Simulation summary

crystal	space group	system	method	remark	result
PtHf₄Se₆Te₄	P3m1	-	r2SCAN+D3(BJ)	doubtful: the average over energy may be far from the value at the Fermi level itself, and can even change the other way	density of states within about 0.4 eV of the Fermi level 0.152 states/eV per atom
SnZn₂Mg₃	P4/mmm	-	DFT (PBEsol)	doubtful	density of states within about 0.4 eV of the Fermi level 0.331 states/eV per atom
rock-salt LuS	Fm-3m	Cl substituting for S, 12.5% Cl	optB88-vdW	doubtful: the k-mesh, or the interpolation on it, may be too coarse	density of states within about 0.4 eV of the Fermi level 0.413 states/eV per atom
Cu₂YO₄	I4₁/a	zirconium dopant on an yttrium site (Zr_Y), 1 in 4	PBEsol+SOC	-	density of states within about 0.4 eV of the Fermi level 0.395 states/eV per atom; net spin moment of the cell 4.279 μB; largest spin moment on one atom 0.331 μB; largest orbital moment on one atom, in size 0.015 μB